Calculated properties

At the rMS-RPBEl level, the (110) surface of Nb2W3Mo6 (C2/m) (8.8 Å film) shows a work function of 4.15 eV.
According to DFT (PBEsol), the gadolinium monosilicide (010) surface (Pnma, orthorhombic) (7.7 Å thick layer) has a work function of 3.26 eV.
At the DFT (PBEsol) level, a (101̄1)-cut slab of Ta₆Al₇ (ca. 13 Å thick, outermost aluminum exchanged for silicon) shows a work function of 4.01 eV.
According to TM, the CaNiCN (100) surface (P4/nmm, tetragonal) (6.8 Å thick layer) has a work function of 3.03 eV.
At the hybrid DFT (HSE06) level, the (010) surface of Nb3AsP2 (Fdd2) (3.6 Å film) shows a work function of 4.15 eV.
According to DFT (r2SCAN), the (11-20) surface of BaSbAs (P3m1) (14.4 Å film) has a work function of 3.53 eV.
According to DFT (r2SCAN), the Nb₂S (100) surface (P4/nmm, tetragonal) (8.3 Å thick layer) has a work function of 4.12 eV.
According to DFT (r2SCAN), the Cu₇GaAl₄ (001) surface (P1̄, triclinic) (19.0 Å thick layer) has a work function of 4.66 eV.
According to HSEsol, a (10-10) film of Mg2Ir3Sb (about 8 Å thick (on the ordered crystal's own axes)) has a work function of 4.26 eV.
At the DFT (r2SCAN) level, the Ta₃Se₄ (112̄0) surface (P6₃/m, hexagonal) (10.0 Å thick layer) shows a work function of 4.50 eV.
According to DFT (PBEsol), the WMo₂Co₂ (110) surface (I4mm, tetragonal) (4.4 Å thick layer) has a work function of 4.91 eV.
At the vdW-DF-C09 level, the KAu₃Sn₃ (100) surface (Pmmn, orthorhombic) (7.0 Å thick layer) shows a work function of 3.54 eV.
According to TM, the (11-20) surface of BaMgCu2 (R-3m) (4.5 Å film) has a work function of 3.00 eV.
At the DFT (r2SCAN) level, the Ta₅Mo (101̄0) surface (P3̄m1, trigonal) (4.0 Å thick layer) shows a work function of 4.11 eV.
According to DFT (r2SCAN), the PtNiCu₃ (010) surface (Imm2, orthorhombic) (3.5 Å thick layer) has a work function of 4.73 eV.
At the hybrid DFT (HSE06) level, the (010) surface of Ca2PtAu (Amm2) (5.8 Å film) shows a work function of 3.05 eV.
At the vdW-DF2 level, a (110)-cut slab of WIr₂Ga (ca. 10 Å thick) shows a work function of 5.02 eV.
According to HSE12, a (10-10) film of BaRh2In (about 12 Å thick (on the ordered crystal's own axes)) has a work function of 2.89 eV.
At the DFT (PBEsol) level, the tungsten hemiboride (101) surface (I4/mcm, tetragonal) (3.6 Å thick layer) shows a work function of 4.14 eV.
According to r²SCAN+SOC, the BaZnSn₂ (001) surface (Cmcm, orthorhombic) (7.1 Å thick layer) has a work function of 3.86 eV.
According to vdW-DF-C09, the YRh₃P (100) surface (I4mm, tetragonal) (7.9 Å thick layer) has a work function of 4.00 eV.
At the HSEsol level, the Mg₂Au₄AgAl (112̄0) surface (R3̄m, rhombohedral) (6.8 Å thick layer) shows a work function of 4.42 eV.
According to r²SCAN+SOC, the TiMo₃ (110) surface (Fm3̄m, cubic) (11.0 Å thick layer) has a work function of 4.51 eV.
According to DFT (r2SCAN), the Fe₂Mo (101̄0) surface (P6₃/mmc, hexagonal) (4.0 Å thick layer) (remark: doubtful) has a work function of 4.15 eV.
At the r²SCAN+SOC level, the (010) surface of VRh5 (Cmmm) (22.5 Å film) shows a work function of 4.69 eV.
At the DFT (r2SCAN) level, the TiAl₂ (001) surface (I4₁/amd, tetragonal) (6.0 Å thick layer) shows a work function of 4.34 eV.
According to hybrid DFT (HSE06), the Cr₄Ni (001) surface (Fmmm, orthorhombic) (9.9 Å thick layer) has a work function of 5.02 eV.
According to r²SCAN+rVV10, the MgSc₅N₆ (010) surface (C2/m, monoclinic) (14.2 Å thick layer) has a work function of 4.32 eV.
At the r²SCAN+D3(BJ)-ATM level, the CrB-type yttrium monosilicide (001) surface (Cmcm, orthorhombic) (17.1 Å thick layer) shows a work function of 3.11 eV.
According to DFT (PBEsol), the CrB-type niobium monoboride (100) surface (6.6 Å thick layer) has a work function of 4.14 eV. In experiments on NbB (Cmcm), the work function is 3.61 eV (298 K).
At the DFT (PBEsol) level, the (110) surface of Hf4O (Fdd2) (14.9 Å film) shows a work function of 3.47 eV.
At the r²SCAN+rVV10 level, the (0001) surface of CoAl3 (P63/mmc) (15.0 Å film) shows a work function of 3.69 eV.